DFT results

crystal	space group	functional	avg. distance from Ga to its 6 NNs [Å]
ScGaN2	C2/m	GGA-PBEsol	2.163